First-principles data

At the DFT-PBEsol level, HfZr3 (11-20) in P-6m2 (film thickness 4.8 Å) shows a density of states N(E) averaged over approximately EF ± 0.2 eV of 1.577 states/eV per atom.
At the DFT-PBEsol level, NbNi3 (100) in Pmmn (film thickness 8.4 Å) shows a density of states N(E) averaged over approximately EF ± 0.2 eV of 0.747 states/eV per atom.